First-principles data

Cu: the Cu(111) surface with 1 O and 1 Si added, structure 59f825 by our DFT code (PBEsol) → relative energy (starting structure = 0) -0.27 eV
SrAcI5 in P2/m by r²SCAN+rVV10 → crystallographic density Dx 4.83 g/cc, energy relative to competing phases 90 meV/atom, atomisation energy per atom 3.66 eV atom⁻¹
Mo1 O6 P1 Tl1 in No. 70 by G0W0 from r²SCAN (with r²SCAN's spin-orbit coupling added) → calculated spin-orbit-corrected G0W0 minimum direct gap 5.07 eV, calculated minimum direct gap minus fundamental gap from G0W0 with spin-orbit coupling 0.02 eV
annealed Al-doped Ge (Al content 10^18.65 cm⁻³, growth temperature 900 °C, hydrogen pressure during growth 10^−1.5 bar, annealing temperature 725 °C) by VASP (PBEsol with hybrid band edges) (remark: an upper limit) → log10 of the number of compensating elementary charges per cm³ 12